Compound	Space group	Method	InGaAs2–InGaN2 mixing energy (P-4m2 endmembers as reference) [meV per atom]
Ga2In2As3N	Fmm2	GGA-PBEsol	87.54